{"formula": "monoclinic hafnium(IV) oxide", "sg": "P2₁/c", "case": "zirconium-silicon pair (Zr_Hf–Si_Hf), charge +1, spin 1/2, about C1 symmetry, nucleus: O with 3 Hf at 2.04 to 2.14 Å, 2.7 Å from the atom with the most spin", "xc": "HSE06", "oxygen-17 hyperfine interaction tensor eigenvalue closest to zero [MHz]": -0.35, "oxygen-17 hyperfine interaction tensor eigenvalue with the middle absolute value [MHz]": -0.50, "largest-magnitude principal value of the ¹⁷O hyperfine tensor [MHz]": -16.1, "core correction A_1c to the ¹⁷O Fermi-contact hyperfine coupling [MHz]": 4.25}
{"formula": "α-aluminum(III) oxide", "sg": "R3̄c", "case": "zirconium-germanium pair (Zr_Al–Ge_Al), charge -1, spin 1/2, about C3 symmetry, nucleus: O with 3 Al at 1.82 to 1.92 Å and 1 Ge at 2.00 Å, 2.0 Å from the atom with the most spin, mean of 3 alike", "xc": "HSE06", "oxygen-17 hyperfine interaction tensor eigenvalue closest to zero [MHz]": -41.1, "oxygen-17 hyperfine interaction tensor eigenvalue with the middle absolute value [MHz]": -41.6, "largest-magnitude principal value of the ¹⁷O hyperfine tensor [MHz]": -73.8, "core correction A_1c to the ¹⁷O Fermi-contact hyperfine coupling [MHz]": 7.56}